Computed values

Calculations on Co3N [P6322] (+0.75% uniaxial strain along [0001]) with MACE-MPA-0 (machine-learned potential) yield a volume per atom of 9.5 Å3/atom.